Calculated properties

[PBEsol ΔSCF on r2SCAN+rVV10 geometries] hydroxylated (-111) surface of monoclinic HfO2 with 2.3 terminal and 2.3 bridging OH groups per nm², surface Hf atom (bonded to 7 O; 1.8 Å below the adsorbate-free surface's top heavy atom) beside reacted SiMe3(OMe) (split into C3H9Si (on O) and CH3O (on Hf)), coverage 0.76 per nm² (remark: its lab check passed, but had no case like this; other products may be lower; less sure for a transition metal in a compound): core-level Hf 4f7/2 binding-energy shift (relative to the substrate's own line) = 0.16 eV